GGA-PBEsol predicts that the band of the antisymmetric Ge-H stretch of GeH3 bonded to Si (2 modes per cell) at the reacting site after the step GeH4(g) → GeH3* + H* (at two neighbouring top atoms (bare Si and bare Si)) on Si(111) covered with hydrogen except at the reacting site (1.2 nm² cell) (remark: the product may have lower forms) has an intensity-weighted mean harmonic frequency of 2086 cm⁻¹.
HSE06 hybrid DFT predicts that Pd5SnSi in P4/mmm (r2SCAN structure) has a ⟨v_F⟩ of 8.67 ×10⁵ m/s.
DD-PBE0 on HSE06 geometries gives Mg on Si's site next to P on Si's site in alpha-quartz SiO2 in P3221 (charge 0, spin 1/2, about C1 symmetry, nucleus: O with 2 Si at 1.60 to 1.62 Å, 2.57 Å from the atom with the most spin) (remark: HSE06, which gave the structure, may spread the hole too far) a ¹⁷O A_iso of -4.34 MHz, an anisotropic part b of the ¹⁷O hyperfine interaction (A∥ = a_iso + 2b) of -8.77 MHz, a ¹⁷O C_Q of -5.42 MHz and a N↑ − N↓ in the atom's Voronoi cell of 0.043 electrons.
rev-vdW-DF2//r²SCAN+rVV10 gives SrO-terminated tetragonal SrTiO3(001), hydroxylated with 3.3 two-Sr-bridging OH and 3.3 lattice OH per nm², with AlCl3 adsorbed (coverage 0.83 per nm², intact) (remark: not checked against measurements; the real surface's reconstruction is left out; counts from the monomer, though the vapour can be largely dimers; the surface is metastable, as it has a lower form) an adsorption energy E_ads (negative = exothermic) of -3.80 eV.
r²SCAN-D4//PBE0-D3(BJ) predicts that the gas-phase reaction RhCl(cod) + SiH4 → RhH(cod) + SiH3Cl (cod: 1,5-cyclooctadiene) (remark: not checked against measurements) has a reaction enthalpy change, ΔH_rxn (298 K) of 56.5 kJ/mol.
a collision-limit estimate on r²SCAN-D4//PBE0-D3(BJ) predicts that the gas-phase reaction TaCl → Ta + Cl (remark: not checked against measurements; spin-orbit coupling is treated only roughly; a ground state's spin is unsure) has an upper bound on log10(k∞/s⁻¹) at 200 °C of -33.8, an upper bound on log10(k∞/s⁻¹) at 300 °C of -25.3 and an upper bound on log10(k∞/s⁻¹) at 400 °C of -19.3.
ωB97M-V/SMD//B3LYP-D4 with no outer waters gives the aqueous conversion of [Hg(SO4)(H2O)5] (octahedral, singlet, ligand bound by 1 sulfuryl O) to [Hg(SO4)(H2O)3] (seesaw, singlet, ligand bound by 1 sulfuryl O) (balanced by liquid water; ligand, in any protonation state: sulfate) (remark: not checked against measurements) a ΔG° at 25 °C of 9.5 kJ/mol.
r2SCAN meta-GGA predicts that S substituting for Ni at the Σ5 (210)[001] symmetric tilt grain boundary in fluorite NiSi2 (most stable site, one solute atom per 1.30 nm²) has a shortest S-Si distance from the solute of 2.14 Å and a Voronoi volume of the S solute of 17.5 Å3.